Q: What does harmonic transition-state theory on RPBE//rev-vdW-DF2 give for NiCl* + H* → Ni* + HCl* on the aluminum-terminated (10-11) surface of Ni2Al3 (remark: the path's real top is probably higher; only an estimate, as no saddle converged)?
A: The log10(kf/s⁻¹) at 200 °C, per site at unit coverages is -9.7, the log10(kf/s⁻¹) at 300 °C, per site at unit coverages is -5.4, the log10(kf/s⁻¹) at 400 °C, per site at unit coverages is -2.4 and the log10 of the backward rate constant in site⁻¹ s⁻¹ at 300 °C and unit coverages is 13.1.

Task: estimate the harmonic transition-state theory on rev-vdW-DF2 result for the reaction Rh(CH2CHCHCH2)(Cp)* → Rh(CH2CHCHCH2)* + (Cp)* on Rh(100) (remark: this method missed its lab check on barriers; an adsorbate's ring lies on the surface, and has nearly left its metal; it probably has a faster way to split).
Answer: log10 kf(200 °C) in s⁻¹ 4.9, log10 kf(300 °C) in s⁻¹ 6.3 and log10 kf(400 °C) in s⁻¹ 7.3

Task: estimate the harmonic transition-state theory on r2SCAN+rVV10//rev-vdW-DF2 result for the reaction SiH(CH3)3* → SiH(CH3)2* + CH3* on Ir(111) precovered with 2.5 Me-amd per nm² (1.61 nm² cell, Me-amd: N,N'-dimethylacetamidinate) (remark: the same calculation in rev-vdW-DF2 missed its lab check on clean surfaces' barriers; may be too fast, as any rise to the separated fragments isn't counted).
Answer: log10 kf(200 °C) in s⁻¹ -8.4, log10 kf(300 °C) in s⁻¹ -5.0, log10 kf(400 °C) in s⁻¹ -2.6 and log10 γ (reaction probability per gas-phase collision with the surface, no blocking by the layer, 300 °C) -16.0

Q: What does harmonic transition-state theory on optB88-vdW//rev-vdW-DF2 give for the elementary step Mo(N(CH3)2)4* → Mo(CH3NCH2)(N(CH3)2)3* + H* on the Zn-covered Mo(110) surface (14.3 Zn atoms nm⁻²) (surface cell area 1.75 nm²) (remark: the same calculation in rev-vdW-DF2 missed its lab check on clean surfaces' barriers; the barrier may be too high, as the path starts above the reactants' lowest state; may be too fast, as any rise to the separated fragments isn't counted)?
A: The log10 kf(200 °C) in s⁻¹ is -4.0, the log10 kf(300 °C) in s⁻¹ is -1.6, the log10 kf(400 °C) in s⁻¹ is 0.2 and the log10 of the reactive sticking coefficient at 300 °C is -9.8.

Q: What does harmonic transition-state theory on optB88-vdW//rev-vdW-DF2 give for Cl transfer to the surface (SiCl4* → SiCl3* + Cl*) on the Si-terminated Mo3Si(110) slab with a preadsorbed N layer of 11.8 atoms nm⁻² (surface cell area 1.35 nm²) (remark: the same calculation in rev-vdW-DF2 missed its lab check on clean surfaces' barriers; the surface itself rearranges; the layer rearranges into a lower form than its reference; the layer has a lower arrangement that the search missed; counts from the reactant's rearranged layer; may include a further rebuilding of the surface)?
A: The log10 kf(200 °C) in s⁻¹ is 7.4, the log10 kf(300 °C) in s⁻¹ is 8.2 and the log10 kf(400 °C) in s⁻¹ is 8.8.

Q: What does harmonic transition-state theory on RPBE//rev-vdW-DF2 give for the reaction Co(Me-amd)2* → Co(CH3NC(CH3)NCH2)(Me-amd)* + H* on Co/Si-terminated CoSi2(110) (Me-amd: N,N'-dimethylacetamidinate)?
A: The log10 kf(200 °C) in s⁻¹ is 3.1, the log10 kf(300 °C) in s⁻¹ is 4.8, the log10 kf(400 °C) in s⁻¹ is 6.1, the log10 of the backward rate constant in site⁻¹ s⁻¹ at 300 °C and unit coverages is 1.0 and the log10 of the reactive sticking coefficient at 300 °C is -16.1.

Q: What does harmonic transition-state theory on RPBE//rev-vdW-DF2 give for the elementary step CH3OH* → CH2OH* + H* on PF3-covered Ru(0001) with 2.9 preadsorbed PF3 per nm² (surface cell area 1.02 nm²)?
A: The log10 kf(200 °C) in s⁻¹ is 3.4, the log10 kf(300 °C) in s⁻¹ is 4.9, the log10 kf(400 °C) in s⁻¹ is 6.0 and the log10 of the backward rate constant in site⁻¹ s⁻¹ at 300 °C and unit coverages is 6.9.

Q: What does harmonic transition-state theory on rev-vdW-DF2 give for the reaction NiH(tmeda)Cl* → Ni(tmeda)Cl* + H* on Al-terminated NiAl(100) (tmeda: tetramethylethylenediamine) (remark: this method missed its lab check on barriers)?
A: The log10 kf(200 °C) in s⁻¹ is 8.5, the log10 kf(300 °C) in s⁻¹ is 9.4, the log10 kf(400 °C) in s⁻¹ is 10.0 and the log10 of the backward rate constant in site⁻¹ s⁻¹ at 300 °C and unit coverages is 9.8.

Task: estimate the harmonic transition-state theory on rev-vdW-DF2 result for the reaction Cu(hfac)(cod)* → Cu(CF3C(O)CC(CF3)O)(cod)* + H* on Al-terminated θ-CuAl2(001) precovered with 21.9 Cu per nm² (1.83 nm² cell, cod: 1,5-cyclooctadiene, hfac: hexafluoroacetylacetonate) (remark: this method missed its lab check on clean surfaces' barriers; the surface itself rearranges; the layer rearranges into a lower form than its reference; an adsorbed state may be short-lived; it may split as it lands; the barrier may be far too high, as the path may not begin at the reactant's lowest pose; counts from the reactant's rearranged layer; the top may be too high, as its layer is in a higher form than the reactant's; the layer is metastable; may be too fast, as any rise to the separated fragments isn't counted).
Answer: log10 kf(200 °C) in s⁻¹ -1.4, log10 kf(300 °C) in s⁻¹ 0.9 and log10 kf(400 °C) in s⁻¹ 2.6

Task: estimate the harmonic transition-state theory on rev-vdW-DF2 result for the reaction HfCp(NH)Cl* → Hf(HCl)CpN* on Hf/N-terminated HfN(100) (remark: this method missed its lab check on barriers; probably too high; no saddle, and the path may rise further; a reactant or product has no intact minimum).
Answer: log10 kf(200 °C) in s⁻¹ -23.8, log10 kf(300 °C) in s⁻¹ -17.1 and log10 kf(400 °C) in s⁻¹ -12.5